Simulation summary

| compound | space group | case | method | remark | quantum efficiency under 355 nm illumination [%] | product of 3 dB bandwidth and QE [GHz] |
|---|---|---|---|---|---|---|
| wurtzite ZnS | P63mc | wavelength: 355, thickness: 2000, diameter: 50, bias: 3, gap: HSE06, bands: semilocal, hole mobility: 280 | a photodiode's simulation (drift-diffusion from r²SCAN and HSE06, with an input set by hand) | with an input set by hand | 0.00 | 0.00 |